DFT results

| crystal | symmetry | case | functional | result |
|---|---|---|---|---|
| tetragonal AgAlTe2 (silver aluminum telluride) | I-42d | +1.5% (100) biaxial strain | mBJ | harmonic mean of the directional hole effective masses 0.490 m₀ |
| monoclinic Ag3HfF7 | Cm | [100] axis strained uniaxially by -1.2% | DFT-r2SCAN | me* 0.66 m₀ |